Simulation summary

Task: estimate the r2SCAN meta-GGA result for neutral V_Sc in tetragonal Sc-Mg-Ga compound Sc4MgGa5 [P4/mmm, No. 123] (site 2g at 0 0 0.4, Sc-rich).
Answer: formation energy of the unrelaxed defect 1.52 eV and change in total magnetic moment 0.2 μB

Task: estimate the r2SCAN meta-GGA result for a neutral Pd vacancy in BaHo2PdO5 [P4/mbm] (Pd-rich).
Answer: formation energy of the unrelaxed defect 3.93 eV and net magnetic moment change without the 4f contribution 2 μB

Q: What does r2SCAN meta-GGA give for neutral V_La in orthorhombic FeLa4Sb2S10 [Pbcm, No. 57] (site 4d at 0.19 0.62 0.25, La-rich)?
A: The formation energy of the unrelaxed defect is 6.53 eV and the change in total magnetic moment is 1 μB.

Q: What does r2SCAN meta-GGA give for neutral V_Al in tetragonal Ru-Al compound Ru2Al3 [I4/mmm, No. 139] (site 4e at 0 0 0.19, Al-rich)?
A: The formation energy of the unrelaxed defect is 3.70 eV and the change in total magnetic moment is 0.0 μB.

Task: estimate the r²SCAN+rVV10 result for neutral V_Hg in tetragonal copper mercury aluminum selenide (CuHg2AlSe4) [I-4, No. 82] (site 2c at 0 0.5 0.25, Hg-rich).
Answer: formation energy of the unrelaxed defect 1.67 eV and change in total magnetic moment 0.0 μB

Task: estimate the r2SCAN meta-GGA result for neutral V_Rh in monoclinic Rh-Al compound Rh2Al9 [P21/c, No. 14] (Rh-rich).
Answer: formation energy of the unrelaxed defect 4.22 eV and change in total magnetic moment 0.0 μB

Q: What does r2SCAN meta-GGA give for a neutral Sc vacancy in ScGa [Cmcm] (Sc-rich)?
A: The formation energy of the unrelaxed defect is 3.37 eV and the change in total magnetic moment is -1.6 μB.

Task: estimate the r2SCAN meta-GGA result for neutral V_Ca in orthorhombic calcium cadmium phosphide (Ca2CdP2) [Cmc21, No. 36] (site 4a at 0 0.2 0.35, Ca-rich).
Answer: formation energy of the unrelaxed defect 5.14 eV and change in total magnetic moment 0.0 μB

Task: estimate the r2SCAN meta-GGA result for neutral V_O in ilmenite-type lithium metaniobate [R-3, No. 148] (O-rich).
Answer: formation energy of the unrelaxed defect 6.24 eV and change in total magnetic moment 0.0 μB

Q: What does r2SCAN meta-GGA give for neutral V_O in β-K2SO4-type dibarium silicate (site 4c at 0.49 0.25 0.58, O-rich)?
A: The formation energy of the unrelaxed defect is 6.23 eV and the change in total magnetic moment is 0.0 μB.

Q: What does r2SCAN meta-GGA give for a neutral Sr vacancy in SrTiSi2O7 [Cmcm] (Sr-rich)?
A: The formation energy of the unrelaxed defect is 12.29 eV.

Task: estimate the r2SCAN meta-GGA result for neutral V_O in cubic barium iridium oxide (Ba4Ir6O19) [I23, No. 197] (site 2a at 0 0 0, O-rich).
Answer: formation energy of the unrelaxed defect 3.27 eV and change in total magnetic moment 0.0 μB

Q: What does r2SCAN meta-GGA give for neutral V_P in hexagonal yttrium platinum phosphide (YPtP) [P-6m2, No. 187] (P-rich)?
A: The formation energy of the unrelaxed defect is 3.61 eV and the change in total magnetic moment is 0.0 μB.

Q: What does r2SCAN meta-GGA give for neutral V_In in B2 InRh (In-rich)?
A: The formation energy of the unrelaxed defect is 1.85 eV and the change in total magnetic moment is 0.0 μB.

Task: estimate the r2SCAN meta-GGA result for neutral V_Si in 1H-AlCaSi (Si-rich).
Answer: formation energy of the unrelaxed defect 2.17 eV

Q: What does r2SCAN meta-GGA give for neutral V_Se in trigonal Zn2SeS [P3m1, No. 156] (Se-rich)?
A: The formation energy of the unrelaxed defect is 4.50 eV and the change in total magnetic moment is 0.0 μB.